With HSE06, we obtain for tetragonal (P42/nmc) ZrO2 with Ho on 6.25% of the cation sites and compensating vacancies on 1.56% of the O sites (stress-free, one quasi-random Zr30Ho2O63 cell) (remark: not checked against measurements; 4f levels left out) a calculated E_gap (counting any defect levels) of 5.68 eV.
Calculations on [Ag(C2H3N3)2]⁺ dissolved in water (linear, singlet, ligand bound by 2 ring N, protonated at ring N ×2; ligand, in any protonation state: 1,2,4-triazole) with B3LYP-D4/C-PCM with no outer waters yield a length of the bond between Ag and the ring N of the ligand of 2.105 Å.